compound & symmetry & case & theory & remark & result \\
\hline
SnSeTe & R3m & on the lattice of MoSeTe & LDA & - & density of states within about 0.2 eV of the Fermi level 0.570 states/eV per atom; mean Fermi velocity 8.463 10⁵ m/s \\
Pt3PdGeSi3 & Pm, no. 6 & biaxially strained by -3% in the (010) plane & PBE & - & longest distance from Ge to its first shell of neighbours 2.942 Å; strain normal to the (010) plane 3.719 % \\
GeSi2O6 & C222 & - & revPBE & - & volume 15.0 Å³ per atom \\
Li2ScMnF7 & Imma, no. 74 & - & r2SCAN & - & largest spin moment on one atom 4.610 μB \\
GeSi3O8 & P2/m, no. 10 & - & PBE & - & mean distance from the Ge site to its 6 nearest neighbours 1.888 Å \\
MoSiC2 & P-4m2, no. 115 & biaxially strained by +1% in the (001) plane & TPSS & - & density of states within about 0.2 eV of the Fermi level 0.667 states/eV per atom; mean Fermi velocity 3.927 10⁵ m/s \\
TaNbAsP & Cm, no. 8 & biaxially strained by -2.25% in the (010) plane & SevenNet-l3i5 (machine-learned potential) & - & energy relative to the unstrained cell 13.89 meV/atom; mean in-plane stress, positive in tension -5.885 GPa \\
SnSi5Ge6 & Pmm2 & -1.5% uniaxial strain along [100] & PBEsol & doubtful: the gap is so narrow that the bands may be crossed or inverted & calculated smallest direct gap 0.061 eV \\
In3AsSb2 & I-4m2, no. 119 & - & PBE & - & formation energy -0.15 eV per atom \\
LuYGa2O6 & Imm2, no. 44 & keeping the LuYAl2O6 lattice & r2SCAN & - & lowest optical phonon at the zone centre (negative if imaginary) -37.40 cm⁻¹; mean electronic relative permittivity 4.175; long-wavelength refractive index (mean over directions) 2.043 \\
InTe2 & P-3m1, no. 164 & - & PBEsol & - & density of states within about 0.2 eV of the Fermi level 0.579 states/eV per atom \\
HfZr2TiO8 & P-42m, no. 111 & at 7.5 GPa & PBEsol & - & lattice constant a 4.987 Å; lattice constant c 4.998 Å; density 7.172 g/cm³; mean distance to the nearest neighbour 1.979 Å; shortest distance from Zr to its first shell of neighbours 2.066 Å; longest distance from Zr to its first shell of neighbours 2.292 Å \\